[r²SCAN+rVV10] BuOH adsorbed on amorphous SiO2 with 2.1 OSiMe3 and 2.1 OH per nm², molecular adsorbate, areal density 0.69 nm⁻² (remark: distant slab atoms move, so it may depend on the cell's size; one small patch, and a learned potential made the glass; the surface is metastable, as it has a lower form): shortest hydrogen bond (O-H···O, from the surface's H to the acceptor) = 1.63 Å, largest change in O-H bond length on adsorption = 0.013 Å